1. Ta(CH3O)3N* dissociation into Ta(CH3O)3* and N* on the N-terminated ε-TaN(10-11) surface: optB88-vdW//rev-vdW-DF2 (remark: the same calculation in rev-vdW-DF2 missed its lab check; the saddle is mainly another motion than the bond's breaking) reaction barrier measured from the adsorbed reactant 1.89 eV
2. elementary step SiF3* + * → SiF2* + F* on Ir(111): rev-vdW-DF2 (remark: this method missed its lab check) reaction barrier measured from the adsorbed reactant 1.54 eV
3. MoO2(NH3)Br* dissociation to MoO2(NH3)* and Br* on the Mo/N termination of β-Mo2N(001): r2SCAN+rVV10//rev-vdW-DF2 (remark: the same calculation in rev-vdW-DF2 missed its lab check; the barrier may be too low, as DFT didn't follow the whole path) reaction barrier measured from the adsorbed reactant 0.35 eV
4. the reaction SiHOCH(CH2N(CH3)2)(CH3)* → SiOCH(CH2N(CH3)2)(CH3)* + H* on Ni(111): optB88-vdW//rev-vdW-DF2 (remark: the same calculation in rev-vdW-DF2 missed its lab check) reaction barrier measured from the adsorbed reactant 0.06 eV
5. acac-release step SiHOC(CH3)(CHC(CH3)(O))* ⟶ acac* + SiH* at the Ru(10-15) surface, acac: acetylacetonate: RPBE//rev-vdW-DF2 (remark: a bond is so stretched that an adsorbate may be little more than its pieces; the saddle has no imaginary mode on a rigid slab; a lower path, on which other bonds change too, may exist; the barrier may be far too high, as the path may not begin at the reactant's lowest pose; the saddle is mainly another motion than the bond's breaking) reaction barrier measured from the adsorbed reactant 1.05 eV
6. amidinate ligand loss (Al(Me-amd)Cl* → AlCl* + Me-amd*) on the Al/Ir termination of IrAl(110), Me-amd: N,N'-dimethylacetamidinate: RPBE//rev-vdW-DF2 reaction barrier measured from the adsorbed reactant 0.25 eV
7. the reaction MoO((CH3)3CN)* → Mo((CH3)3CN)* + O* on Mo(111): optB88-vdW//rev-vdW-DF2 (remark: the same calculation in rev-vdW-DF2 missed its lab check) reaction barrier measured from the adsorbed reactant 1.15 eV
8. the reaction cyclo[CH(SiH3)CHCHCHCH]* → cyclo[CH(SiH2)CHCHCHCH]* + H* on Si-terminated TiSi(210) (axes b < c < a): optB88-vdW//rev-vdW-DF2 (remark: the same calculation in rev-vdW-DF2 missed its lab check) reaction barrier measured from the adsorbed reactant 0.25 eV, energy of the activated complex relative to the reactant in the gas phase -1.38 eV
9. the reaction CH2CO* → CHCO* + H* on Co(0001): RPBE//rev-vdW-DF2 reaction barrier measured from the adsorbed reactant 0.38 eV, energy of the activated complex relative to the reactant in the gas phase 0.01 eV
10. dissociation of adsorbed BBB into B2* and B* on Al-terminated θ-CuAl2(001): RPBE//rev-vdW-DF2 (remark: the saddle has no imaginary mode on a rigid slab) reaction barrier measured from the adsorbed reactant 0.64 eV
11. elementary step CH3CH(CH2)OH* + * → CH3CH(CH)OH* + H* on Rh(111): r2SCAN+rVV10//rev-vdW-DF2 (remark: the same calculation in rev-vdW-DF2 missed its lab check; the slab's lower magnetic state isn't used) reaction barrier measured from the adsorbed reactant 0.30 eV
12. surface decomposition of AlH(CH3)I* to Al(CH3)I* + H* on the Al termination of Al3Ta(110): RPBE//rev-vdW-DF2 (remark: the top lies below the separated reactants or products) reaction barrier measured from the adsorbed reactant 0.44 eV, energy of the activated complex relative to the reactant in the gas phase -0.96 eV
13. the reaction cyclo[CH(SiH)CHCHCHCH]* → (Cp)* + SiH* on Ni/Si-terminated NiSi(111): r2SCAN+rVV10//rev-vdW-DF2 (remark: the same calculation in rev-vdW-DF2 missed its lab check) reaction barrier measured from the adsorbed reactant 0.57 eV
14. dissociation of adsorbed WOF4 into WF4* and O* on Si-terminated t-WSi2(112) (tetragonal): r2SCAN+rVV10//rev-vdW-DF2 (remark: the same calculation in rev-vdW-DF2 missed its lab check; a lower path, on which other bonds change too, may exist; only an estimate, as no saddle converged) reaction barrier measured from the adsorbed reactant 1.31 eV, energy of the activated complex relative to the reactant in the gas phase 0.68 eV
15. the reaction TiCpCl2* → TiCl2* + (Cp)* on Al-terminated γ-TiAl(110): r2SCAN+rVV10//rev-vdW-DF2 (remark: the same calculation in rev-vdW-DF2 missed its lab check; the energy of spin polarization is rev-vdW-DF2's; the slab's lower magnetic state isn't used) reaction barrier measured from the adsorbed reactant 1.50 eV
16. the reaction cyclo[CH(SiI3)CHCHCHCH]* → cyclo[CH(SiI2)CHCHCHCH]* + I* on Si-terminated C54-TiSi2(111): optB88-vdW//rev-vdW-DF2 (remark: the same calculation in rev-vdW-DF2 missed its lab check; the barrier may be too low, as DFT didn't follow the whole path) reaction barrier measured from the adsorbed reactant 0.67 eV, energy of the activated complex relative to the reactant in the gas phase -0.46 eV
17. decomposition of chemisorbed or physisorbed Ti(NH2)I3 to surface-bound Ti(NH)I3 and H on N/Ti-terminated TiN(100): RPBE//rev-vdW-DF2 reaction barrier measured from the adsorbed reactant 1.36 eV
18. the reaction RuH2(PF3)2* → RuH2(PF3)* + PF3* on Al-terminated RuAl(100) precovered with 7.4 Al per nm², 1.07 nm² cell: optB88-vdW//rev-vdW-DF2 (remark: the same calculation in rev-vdW-DF2 missed its lab check on clean surfaces' barriers) reaction barrier measured from the adsorbed reactant 1.09 eV, reverse barrier referenced to the products adsorbed separately 0.89 eV, ΔE_TS relative to the clean surface (gas-phase reference for both) -0.08 eV
19. surface reaction Al(CH2CHCH2)(CH3)_ads → Al(CH3)_ads + CH2CHCH2_ads at the Al/Co-terminated (110) surface of CoAl: r2SCAN+rVV10//rev-vdW-DF2 (remark: the same calculation in rev-vdW-DF2 missed its lab check; the slab's lower magnetic state isn't used) reaction barrier measured from the adsorbed reactant 0.25 eV
20. surface decomposition of MoF5* to MoF4* + F* on the Si termination of Mo5Si3(110): optB88-vdW//rev-vdW-DF2 (remark: the same calculation in rev-vdW-DF2 missed its lab check; it probably has a faster way to split) reaction barrier measured from the adsorbed reactant 0.04 eV, energy of the activated complex relative to the reactant in the gas phase -2.67 eV
21. reaction Si2H6* → 2 SiH3* on Si-terminated tetragonal MoSi2(112) precovered with 7.3 O per nm², surface cell area 1.24 nm²: optB88-vdW//rev-vdW-DF2 (remark: the same calculation in rev-vdW-DF2 missed its lab check on clean surfaces' barriers; the surface itself rearranges; the layer rearranges into a lower form than its reference; the layer has a lower arrangement that the search missed; counts from the reactant's rearranged layer; may include a further rebuilding of the surface; DFT didn't follow the whole path) reaction barrier measured from the adsorbed reactant 0.55 eV, reverse barrier referenced to the products adsorbed separately 2.21 eV
22. dissociation of adsorbed RuCl2(CO) into adsorbed RuCl(CO) and adsorbed Cl on the Ru/Si-terminated (110) surface of CsCl-type RuSi: optB88-vdW//rev-vdW-DF2 (remark: the same calculation in rev-vdW-DF2 missed its lab check; the saddle has no imaginary mode on a rigid slab) reaction barrier measured from the adsorbed reactant 0.19 eV
23. surface decomposition of SiF2N(CH3)2* to SiFN(CH3)2* + F* on the Si termination of NiSi2(111): optB88-vdW//rev-vdW-DF2 (remark: the same calculation in rev-vdW-DF2 missed its lab check) reaction barrier measured from the adsorbed reactant 0.80 eV
24. the reaction Al(dmap)(CH3)* → Al(CH3)* + dmap* on Cu(111), dmap: 1-dimethylamino-2-propoxide: r2SCAN+rVV10//rev-vdW-DF2 (remark: the same calculation in rev-vdW-DF2 missed its lab check; the saddle has no imaginary mode on a rigid slab; DFT didn't follow the whole path) reaction barrier measured from the adsorbed reactant 1.42 eV